DFT results

| Compound | Functional | Remark | Solute segregation energy from the preferred site in bulk aluminum (negative for binding) [eV] |
|---|---|---|---|
| Ga solute diffusion along the fcc-Al Σ7 (321)/[-111] symmetric tilt GB | RPBE | the same calculation in r2SCAN missed its lab check | -0.18 |